HfTiTa2Ge2 (No. 107), (100) surface plane, t_film = 3.8 Å / r2SCAN+SOC (remark: doubtful: it includes the strain energy of another functional's geometry) / γ_surf: 2.32 J m-2
CoCu8 (No. 139) / DFT (PBEsol) / min. optical phonon freq. at Γ (imag. as negative): 153.7 cm-1
Ga4NAs2Sb (I-4), C substituting for N, 1 in 4 / hybrid DFT (HSE06) (remark: doubtful: it includes the strain energy of another functional's geometry) / energy of substitution: 1.89 eV
Nb4Mo (No. 87), (110) surface plane, t_film = 10.3 Å / mBEEF / E_vac − EF: 3.66 eV
Sc3Si2 (No. 127), Ni on the Si site, 1 out of 12 / DFT (LDA) (remark: doubtful: it includes the strain energy of another functional's geometry) / energy of substitution: 1.11 eV
Sc4C2SbP (P-6m2) / DFT (PBEsol) / density of states N(E) averaged over approximately EF ± 0.4 eV: 0.264 states/eV per atom
Ga4PAsSb2 (No. 38), neutral Ga self-interstitial, supercell size: 32 atoms / DFT (r2SCAN) / maximum host-atom displacement: 0.195 Å
Sc3Ru2Cu (No. 123), (110) surface plane, t_film = 6.8 Å / vdW-DF-C09 / E_vac − EF: 3.75 eV
HfGeN2O (No. 9) / DFT (LDA) / mh* (harmonic average over directions): 2.708 m_0
BaSrCa4P2Sb2 (No. 107) / AM05 / effective mass of electrons: 0.39 m_0
Ta4FeZn (No. 124), (101) surface plane, t_film = 3.9 Å / DFT (LDA) / theoretical electronic band gap: 0.00 eV
Mg3WN4 (No. 12) / hybrid DFT (HSE06) / crystallographic density Dx: 5.385 g/cm^3 / avg. NN distance rNN: 1.955 Å / unit-cell parameter a: 8.915 Å / b lattice parameter: 7.122 Å / unit-cell parameter c: 6.077 Å / β (conventional cell): 89.97 degrees
LaY3Bi2AsTe (No. 12) / DFT (r2SCAN) / crystallographic density Dx: 6.971 g/cm^3 / avg. NN distance rNN: 3.075 Å / unit-cell parameter a: 15.31 Å / b lattice parameter: 8.820 Å / unit-cell parameter c: 8.854 Å / β (conventional cell): 125.1 degrees
scandium tantalate (ScTaO4) (No. 4) / DFT (PBEsol) / low-frequency dielectric constant: 22.1
Y7PbN8 (Fmmm), close pair / hybrid DFT (HSE06) (remark: doubtful) / theoretical largest energy gap near the Fermi level: 0.441 eV
Cu6Zn5Ge (No. 10), (001) surface plane, t_film = 19.1 Å / PET-OMat-S (machine-learned potential) / γ_surf: 0.98 J m-2
vanadium monoboride (VB) (No. 62) / DFT (r2SCAN) / density of states N(E) averaged over approximately EF ± 0.4 eV: 0.278 states/eV per atom / VRH shear modulus G: 250.7 GPa / polycrystalline Young's modulus (Hill): 582.3 GPa / ν_VRH: 0.161 / speed of sound (longitudinal, polycrystalline): 10.44 km s⁻¹ / S-wave velocity of the polycrystalline material: 6.632 km s⁻¹
LaRhNiAl2 (Cmme), Cu substituting for Rh, 1 in 6 / BLYP / density of states N(E) averaged over approximately EF ± 0.4 eV: 0.694 states/eV per atom
Cu2SnTe3 (No. 44), (010) surface plane, t_film = 6.4 Å / hybrid DFT (HSE06) / theoretical Eg^dir: 0.715 eV
Pb3S2Te (No. 15), (010) surface plane, t_film = 19.5 Å / DFT (r2SCAN) / γ_surf: 0.32 J m-2
In2Ga2PAs3 (No. 5) / hybrid DFT (HSE06) / theoretical largest energy gap near the Fermi level: 1.067 eV / theoretical HOMO-LUMO energy gap ΔEHL: 1.067 eV
Ca2Ru2BC (No. 99) / DFT (PBEsol) / Debye temperature (elastic): 338.9 K
AlB2-type MnB2 (P6/mmm) / PBEsol+SOC / density of states N(E) averaged over approximately EF ± 0.4 eV: 0.267 states/eV per atom / largest on-site spin moment: 2.386 Bohr magnetons / highest atom-resolved orbital moment mL in absolute value: 0.007 Bohr magnetons [observed: ordered moment = 2.6 μB (for Mn, 77 K)]
LaMoN2 (No. 123) / DFT (r2SCAN) / unit-cell parameter a: 4.040 Å / unit-cell parameter c: 3.529 Å / crystallographic density Dx: 7.580 g/cm^3 / avg. NN distance rNN: 2.185 Å / mean separation ⟨d⟩ between molybdenum and its 4 closest neighbors: 2.020 Å